Computed values

PBE0@PBE predicts that a freestanding sheet of GST-124 (GeSb2Te4) (remark: doubtful) has an electron affinity of 4.49 eV.
vdW-DF-cx gives a (001) film of ZrO2 (about 14 Å thick, with S for the outermost O) an electron affinity of 4.58 eV.
DFT (LDA) gives a sheet of Ge2Sc2Se5 (P-3m1) (2 layers) an electron affinity of 5.22 eV.
DFT-PBEsol gives a (10-10)-oriented surface of aluminium nitride (AlN) (13.5 Å slab) an electron affinity of 2.98 eV. When AlN (P63mc) is measured, the electron affinity is 1.9 eV.